DFT results

| crystal | method | remark | insulator density [g/cm³] | insulator's optical permittivity |
|---|---|---|---|---|
| Sc₀.₆Tm₀.₄O₁.₀₉N₀.₂₇ on gallium nitride | r²SCAN | a learned potential made the glass | 6.114 | 4.643 |
| Si₀.₉Al₀.₁O₁.₆₇N₀.₁₉ on 4H-SiC | r²SCAN | a learned potential made the glass | 2.316 | 2.297 |
| Be₀.₈Sr₀.₂O on 4H-SiC | r²SCAN | a learned potential made the glass | 3.185 | 2.807 |
| amorphous Si1O0.44N1.04 on Si | r²SCAN | a learned potential made the glass; this method failed its lab check | 2.609 | 3.225 |